DFT results

According to TPSS, SnSiO4 (space group P21/c) (+2% uniaxial strain along [100], other dimensions held) has a mean electron effective mass of 0.27 electron masses.

At the mBJ level, KYF4 (space group R-3m) (remark: doubtful) shows a mean electron effective mass of 2.41 electron masses.

At the GLLB-SC level, Sn2ZrHfS8 (space group P3m1) (under biaxial strain of +1.6% in the (0001) plane) shows a mean electron effective mass of 0.64 electron masses.

According to PBEsol, CdBaF4 (space group R-3m) has a mean electron effective mass of 0.53 electron masses.

At the r2SCAN level, Ga3Al3As2Sb4 (space group Cm) (-2.4% biaxial strain in the (100) plane, other dimensions held) shows a mean electron effective mass of 0.15 electron masses.

At the LDA level, SnZrPb2O6 (space group P4/mmm) (pressurized to 16 GPa) shows a mean electron effective mass of 0.25 electron masses.

At the PBE level, BaCs4Br6 (space group R-3c) (uniaxial strain ∥ [11-20]: +1.2%) shows a mean electron effective mass of 0.39 electron masses.

At the RPBE level, ferroelectric LiNbO3 (space group R3c) (+1.5% biaxial strain in the (0001) plane, other dimensions held) (remark: doubtful) shows a mean electron effective mass of 1.24 electron masses.

According to optB88-vdW, 24R-SiC (space group R3m) (under biaxial strain of +3% in the (0001) plane) has a mean electron effective mass of 0.42 electron masses. As measured, unstrained SiC (α, wurtzite, P63mc) has an electron mass of 0.6 m_e.

According to PBEsol+U, Sn2PbBaO6 (space group P4/mmm) has a mean electron effective mass of 0.20 electron masses.

At the LDA (VWN) level, ZnPbSe2 (space group P3m1) shows a mean electron effective mass of 0.34 electron masses.

At the PBEsol level, InScGaN3 (space group P3m1) (remark: doubtful) shows a mean electron effective mass of 0.16 electron masses.

At the vdW-DF-cx level, Hf2ZrSiO8 (space group I-4m2) shows a mean electron effective mass of 0.58 electron masses.

According to r²SCAN+D3(BJ), AlGaP2 (space group P-4m2) (remark: doubtful) has a mean electron effective mass of 0.44 electron masses.

At the LDA level, SnSi7C8 (space group Pm) (+1.5% shear deformation between [010] and [100]) shows a mean electron effective mass of 0.34 electron masses.

At the PBEsol+D3 level, Be3Cd3SSe5 (space group P3m1) (under biaxial strain of -3% in the (0001) plane) shows a mean electron effective mass of 0.14 electron masses.